DFT results

F⁻-induced Si–N scission of Si(OSiH₃)(NH₂)₂-NHSiH₃ (SiON cluster model) in water, explicit solvation by 3 further H2O, 1 mol dm⁻³ etchant, by an associative mechanism by ωB97M-V/SMD//B3LYP-D4 (remark: this method missed its lab check; the change with temperature is unreliable; ωB97M-V's Si-N barriers are far below those from measured etch rates) => Gibbs energy of activation at 80 °C taken as the largest increase from the reactants or any preceding minimum 87.5 kJ mol⁻¹, log10(k_Eyring/s⁻¹) per bond at 80 °C with 1 mol/L etchant -0.1
wet-chemical oxidation of the silicon–germanium bond in Si(GeH₃)₂F–GeH₃ (SiGe cluster model) by aqueous peracetic acid, 3 additional explicit water molecules, 1 M etchant, stepwise oxidation by ωB97M-V/SMD//B3LYP-D4 (remark: this method missed its lab check; the change with temperature is unreliable; ωB97M-V's barriers for Ge and SiGe are far above those from measured etch rates) => Gibbs energy of activation at 80 °C taken as the largest increase from the reactants or any preceding minimum 91.8 kJ mol⁻¹, log10(k_Eyring/s⁻¹) per bond at 80 °C with 1 mol/L etchant -0.7
aqueous cleavage of the Si-N bond of SiF3-N(SiH3)2 (a cluster model of silicon nitride) by NH2OH (by its O), explicit solvation by 3 further H2O, 1 mol dm⁻³ etchant, by an associative mechanism by ωB97M-V/SMD//B3LYP-D4 (remark: this method missed its lab check; the change with temperature is unreliable; ωB97M-V's Si-N barriers are far below those from measured etch rates) => Gibbs energy of activation at 80 °C taken as the largest increase from the reactants or any preceding minimum 57.4 kJ mol⁻¹, log10(k_Eyring/s⁻¹) per bond at 80 °C with 1 mol/L etchant 4.4
the aqueous cleavage of the Si-O bond of Si(OH)2-O in the ring Si(OH)2O(Si(OH)2O)3 (a cluster model of SiO2) by HF2⁻, 3 further explicit waters, etchant at 1 mol/L, associative path by ωB97M-V/SMD//B3LYP-D4 (remark: this method missed its lab check; the change with temperature is unreliable) => Gibbs energy of activation at 80 °C taken as the largest increase from the reactants or any preceding minimum 46.9 kJ mol⁻¹, log10(k_Eyring/s⁻¹) per bond at 80 °C with 1 mol/L etchant 5.9